Computed values

Calculations on Ge(111)–H (one H per surface Ge) after uptake of 7.2 O per nm² (in-plane supercell area: 1.25 nm2) with r2SCAN+rVV10 (remark: from a provisional projection) yield an O–Ge ICOHP averaged over added O coordinated to 1 Ge and 1 H of -7.05 eV, a mean ICOBI(O–Ge) bond order, added O bonded to 1 Ge and 1 H of 0.81, a mean oxygen–hydrogen ICOHP for newly added oxygen bonded to 1 germanium and 1 hydrogen of -9.11 eV and a ⟨ICOBI⟩_O–H bond order for added O with 1 Ge and 1 H neighbours of 0.81.